In4SiO8 (C2/m), at 12 GPa; PBEsol; cell volume per atom 11.6 A^3/atom
Zr3Pd4In2 (No. 164); PBEsol+DMFT; max. long-lived d moment (PM state) 0.013 μ_B; maximum equal-time d-shell moment 0.803 μ_B; quasiparticle mass enhancement 1.011